First-principles data

| crystal | space group | system | functional | remark | result |
|---|---|---|---|---|---|
| RuH(PF2)2(PF3)* → Ru(PF2)2(PF3)* + H* on Ru(0001) | - | - | RPBE//rev-vdW-DF2 | this method puts whole depositions too far uphill; a ligand is bound by another atom than usual | surface reaction energy ΔE, each adsorbate in its own cell 0.09 eV |
| the reaction BF2* → BF* + F* on Ir(111) | - | - | rev-vdW-DF2 | not checked against measurements | surface reaction energy ΔE, each adsorbate in its own cell 0.67 eV |
| gaseous MnBr(CO)3⁻ | - | doublet, anion of: bromotricarbonylmanganese | ωB97X-D3(BJ) | - | distance between the manganese and bromine atoms 2.383 Å; shortest center-to-ligand Mn-C distance 1.769 Å; longest Mn(center)–C(ligand) distance 1.799 Å; smallest angle between Mn–Br and Mn–C bonds at the same Mn atom 117 °; maximum Br-Mn-C angle 135 °; smallest C–Mn–C valence angle 89 ° |
| a-Al2O3/a-InGaZnO4 interface with a nearby oxygen vacancy | - | 2.4 Å into the amorphous InGaZnO4 from interface 1, total charge +2, reaction: H in the O vacancy + H on a nearby anion → the vacancy + H2 | HSE06 + transition-state theory with a kT/h prefactor | one path at one site in one model; the reactants have a lower arrangement; not checked against measurements | log10 of the forward rate constant (s⁻¹) from the ZPE-corrected barrier at 125 °C 0.6; log10 of the forward rate constant (s⁻¹) from the ZPE-corrected barrier at 400 °C 5.8 |
| wurtzite ZnO alloyed with Na and Y at 8.33% and 8.33% of the cation sites, respectively | - | stress-free, one quasi-random Zn40Na4Y4O48 cell | HSE06 | not checked against measurements | longitudinal wave velocity along the c axis at constant electric displacement 5.80 km/s |
| amorphous In2O3 (a-In2O3) | - | O atom (neighbours In at 2.12 Å (which has 5 O), In at 2.15 Å (6 O), In at 2.19 Å (5 O), In at 2.20 Å (5 O)), defect-free, quenched sample 4, 1 eV broadening, energy scale calibrated to ZnO's measured peak | r2SCAN with half a core hole | not checked against measurements; a learned potential made the glass | X-ray absorption cross-section σ at O K-edge peak 1 of 3 1.33 Mb; oxygen K-edge photoabsorption cross section at peak 2 of 3 0.78 Mb; oxygen K-edge X-ray absorption cross section at peak 3 of 3 0.84 Mb |
| gaseous GaMe2(dmp)⁺ | - | doublet, cation of: (3-dimethylaminopropyl)dimethylgallium | ωB97X-D3(BJ) | - | Ga partial atomic charge (Hirshfeld) 0.51 e; Hirshfeld charge q(CH3) of each methyl ligand -0.09 e; Hirshfeld charge on the 3-dimethylaminopropyl ligand 0.66 e; Hirshfeld atomic spin population of gallium 0.12; Hirshfeld spin population ρ_spin of each coordinated methyl group 0.03; Hirshfeld spin population on the 3-dimethylaminopropyl ligand 0.80 |
| HCl* dissociation into Cl* and H* on the Si-terminated (10-11) surface of hexagonal MoSi2 | - | - | harmonic transition-state theory on rev-vdW-DF2 | this method missed its lab check on barriers | log10 of the rate constant of the forward reaction in s⁻¹ at 200 °C 10.1; log10 of the rate constant of the forward reaction in s⁻¹ at 300 °C 10.4; log10 of the rate constant of the forward reaction in s⁻¹ at 400 °C 10.5; log10 of the reverse rate constant in s⁻¹ at 300 °C, per site at unit coverages -1.0; log10 γ at 300 °C, γ = reaction probability per gas-surface collision -1.5 |
| wurtzite AlN | P63mc | O on N's site next to a vacancy of Al, charge -1, spin 1/2, about C1 symmetry, nucleus: Al with 4 N at 1.87 to 1.89 Å, 1.88 Å from the atom with the most spin | PBEsol on HSE06 geometries | the isotropic part lacks core polarization | ²⁷Al isotropic hyperfine coupling constant -18.3 MHz; axial hyperfine coupling constant b of ²⁷Al with A∥ = a + 2b 1.07 MHz |
| H/Si(100)-(2×1) at one H per dimer atom | - | reaction [C4H9O3P]H* + Ru(EtCp)2 → [C4H9O3P]Ru(EtCp)* + EtCpH (Ru(EtCp)2 = bis(ethylcyclopentadienyl)ruthenium) at a full inhibitor layer of butylphosphonic acid (bound by BuPO3H2 + H* → PC4H10O3* + H2; 5.1 per nm²), 1.18 nm² cell, gas at 10 Pa | transition-state theory on rev-vdW-DF2//r2SCAN+rVV10 | not checked against measurements; from a constrained structure, not a true saddle; the final products' energy is unknown; with estimated vibrations | log10 of the net rate per site in s⁻¹ at 150 °C, ignoring competing reactions -78.8; log10 of the net rate per site in s⁻¹ at 250 °C, ignoring competing reactions -64.4; log10 of the net rate per site in s⁻¹ at 350 °C, ignoring competing reactions -54.6 |
| Si nitride Si-N bond cleavage by OH⁻ (Si(NHSiH3)(NH2)2-NH2 cluster, aqueous phase) | - | 3 further explicit waters, etchant at 1 mol/L, associative path | LC-ωPBE-D3(BJ)/SMD//B3LYP-D4 | this method missed its lab check; in ωB97M-V/SMD it lies below a neighboring minimum, so is no barrier from that side | G(TS3, Si-N breaking) − ΣG(isolated reactants) at 25 °C 25.3 kJ mol⁻¹ |
| free pair of neutral lithium and sulfur atoms | - | lowest electronic state found, head-on collision, by centre-of-mass energy | scalar-relativistic LDA | not checked against measurements | distance of closest approach r_0 at E = 1000 eV 0.2213 Å; distance of closest approach r_0 at E = 3000 eV 0.1157 Å |
| gas-phase dissociation MoO2Cl(OEt)⁺ → MoO2(OEt)⁺ + Cl | - | - | ωB97M-V//ωB97X-D3(BJ) | not checked against measurements; the ion is at best metastable | ΔE_diss(0 K) 2.37 eV |
| amorphous InGaZnO_x (In/Ga/Zn molar ratio 1/2/1) | - | Zn atom (bonded to 4 O; 3.55 Å from the defect) at an O vacancy holding one H (charge +1; as H on metal; the missing O was bonded to 1 In, 1 Ga and 1 Zn; nearest metals Ga at 1.8 Å, In at 2.1 Å, Zn at 2.5 Å, Ga at 2.8 Å and Zn at 3.4 Å) | HSE06 on r2SCAN geometries | such values missed their lab check; a learned potential made the glass | ⁶⁷Zn quadrupole coupling C_Q (eQV_zz/h) 29.3 MHz |
| the reaction Co(tmeda)Cl2* + Si* → Co(tmeda)Cl* + SiCl* on Si-terminated CoSi2(111) | - | tmeda: tetramethylethylenediamine | rev-vdW-DF2 | this method missed its lab check; only an estimate, as no saddle converged | activation energy relative to the separately adsorbed reactants 0.21 eV |
| an isolated pair of neutral Be and Hf atoms | - | lowest electronic state found, positive if the Hf end is positive | scalar-relativistic r2SCAN | - | dipole moment with the atoms 1 Å apart 3.33 D; dipole moment with the atoms 1.1 Å apart 3.34 D; dipole moment with the atoms 1.2 Å apart 3.18 D; dipole moment with the atoms 1.3 Å apart 2.92 D; dipole moment with the atoms 1.4 Å apart 2.66 D; dipole moment with the atoms 1.5 Å apart 2.53 D |
| loss of one H atom from adsorbed CH3NH2 to the Al/Rh-terminated RhAl(110) surface, leaving CH3NH* and H* | - | - | harmonic transition-state theory on RPBE//rev-vdW-DF2 | - | log10 of the rate constant of the forward reaction in s⁻¹ at 200 °C 2.5; log10 of the rate constant of the forward reaction in s⁻¹ at 300 °C 4.3; log10 of the rate constant of the forward reaction in s⁻¹ at 400 °C 5.6; log10 of the reverse rate constant in s⁻¹ at 300 °C, per site at unit coverages 5.1; log10 γ at 300 °C, γ = reaction probability per gas-surface collision -8.6 |
| Nb | #229 | substitutional Sn dopant | RPBE | the same calculation in PBEsol missed its lab check | principal value of the isotropic elastic dipole tensor, P (positive = expansive) 3.2 eV |
| a free-standing (001) film of 6 cation layers cut from monoclinic (P21/c) HfO2 | - | 2×1 cell, bare, doped with 1 Al for Hf and 1 interstitial H per 53 Å² cell, dopants in the second cation layer | r2SCAN on r2SCAN+rVV10 geometries | the same calculation in r2SCAN+rVV10 missed its lab check | solute segregation energy E_segr from the film's mid-thickness (negative for favourable segregation) -0.295 eV per Al |
| Al | #225 | open [11-2] step on the (111) surface, unreconstructed, one layer high, from the vicinal (354) surface with terraces 11.4 Å wide | RPBE on rescaled PBEsol geometries | the same calculation in r2SCAN+rVV10 missed its lab check | E_step per period along the step 411 meV; step energy per unit length 82.7 meV/Å |
| C2H5* → C2H4* + H* on Co(0001) | - | - | rev-vdW-DF2 | this method missed its lab check | forward activation barrier from the adsorbed reactant 0.17 eV |
| free-standing ZrO2 slab (parent phase: polar orthorhombic Pca21, orientation: (111), cation layers: 4) | - | polar axis c, bare | PBEsol on r2SCAN+rVV10 geometries | not checked against measurements | total energy of the corresponding bulk phase relative to the bulk m-phase (P21/c) 52.3 meV per cation; vacuum level offset ΔE_vac (positive polar face minus negative polar face) -0.97 eV |
| electron-impact dissociative attachment of SiCl3 gas forming SiCl2 and Cl⁻ | - | - | B2GP-PLYP-D3(BJ)//ωB97X-D3(BJ) | not checked against measurements | minimum energy thermochemically required for the reaction at 0 K -0.67 eV |
| Mo((CH3)3CN)2(N(CH3)2)2 adsorbed on Si-terminated Mo5Si3(110) | - | - | rev-vdW-DF2 | some starts fell apart, so it may be short-lived | ΔZPE of adsorption 0.12 eV; q_Bader(ads) -0.51 e; adsorption-induced work function change at a coverage of one adsorbate per 1.68 nm² -1.55 eV; highest harmonic vibrational frequency of the adsorbate 3035 cm⁻¹ |
| (0001) plane of low quartz (α-SiO2) with a silanol number of 9.7 OH/nm² (all geminal) | - | ordered monolayer of the silanetriol C2H8O3Si (O-H* + R-Si(OH)3 → O-Si(OH)2R* + H2O, R = ethyl), 3.25 molecules per nm², 2 per cell | BEEF-vdW on rev-vdW-DF2 geometries | not checked against measurements; the silanes aren't cross-linked | reaction energy per molecule relative to the uncoated surface and gas-phase molecules (negative = favorable) -0.34 eV |
| monoclinic ZrO2, space group P21/c, with Mg on 3.12% and Nb on 6.25% of cation sites | - | stress-free, one quasi-random Zr29Nb2MgO64 cell | HSE06 | not checked against measurements | theoretical E_gap (counting any defect levels) 4.63 eV |
| Ti(0001) under 1.5% of biaxial tension | - | - | PBEsol | - | mean d-band energy of surface-layer Ti relative to the Fermi energy 1.02 eV |
| NbN | P-6m2 | H trapped at a vacancy of N, H next to 6 Nb and 2 N | r2SCAN | - | closest H-Nb contact 2.27 Å; closest H-N contact 2.91 Å; d(H–V_N) with the vacancy at the nearest ideal N site 0.00 Å |
| beta-Si3N4 | #176 | Mg dopant on a Si site neighboring a vacant N site, on the N site with 3 Si neighbours at a mean 1.74 Å, net spin 1 μB at charge -2 and 0 μB at charge -3 | r2SCAN | the pair isn't bound at some charges; such values missed their lab check | structural relaxation energy of the q = -2 state from the atomic positions of the q = -3 state 0.78 eV; Huang–Rhys S of the final charge state -2 after a vertical transition at the geometry of charge state -3 13; effective harmonic phonon energy of the q = -2 potential energy curve in the -2/-3 configuration coordinate diagram 50 meV; structural relaxation energy of the q = -3 state from the atomic positions of the q = -2 state 0.77 eV; Huang–Rhys S of the final charge state -3 after a vertical transition at the geometry of charge state -2 12; effective harmonic phonon energy of the q = -3 potential energy curve in the -2/-3 configuration coordinate diagram 52 meV |
| conversion of surface-bound N2H4 to surface-bound NH2NH and one H adatom on Rh(111) with acac preadsorbed at an areal density of 1.3 nm⁻² | - | 1.57 nm² cell, acac: acetylacetonate | rev-vdW-DF2 | - | N-H separation at the saddle point for the dissociating bond 1.60 Å; modulus of the imaginary harmonic frequency of the transition structure on a rigid slab 777 cm⁻¹; net charge on the adsorbate at the saddle point (Bader partitioning) 0.04 e; zero-point energy correction to the forward activation energy -0.24 eV |
| amorphous In-Ga-Zn oxide (In:Ga:Zn = 4:1:1) | - | O atom (bonded to 2 Ga and 1 Zn; 2.53 Å from the defect) at an O vacancy holding one H (charge +1; as H on metal; the missing O was bonded to 3 In and 1 Ga; nearest metals In at 2.1 Å, Ga at 2.2 Å, In at 2.3 Å, In at 2.7 Å and Zn at 3.0 Å) | r2SCAN | not checked against measurements; a learned potential made the glass; without the cell's charged background, about 0.2 eV higher per unit of positive charge; with the core hole its sign may differ | initial-state chemical shift of the O 1s binding energy from its mean in the defect-free film 0.22 eV; defect-induced initial-state shift in the O 1s binding energy of the same atom 0.30 eV |
| gaseous SbH2(OMe)⁻ | - | doublet, anion of: dihydrido(methoxo)antimony | ωB97X-D3(BJ) | - | Sb partial atomic charge (Hirshfeld) -0.26 e; Hirshfeld charge per terminal H on the central Sb atom -0.10 e; Hirshfeld charge of the OMe group -0.54 e; Hirshfeld atomic spin population of antimony 0.78; Hirshfeld spin population on each terminal H atom bonded to the central Sb 0.03; Hirshfeld spin population of the methoxide ligand 0.16 |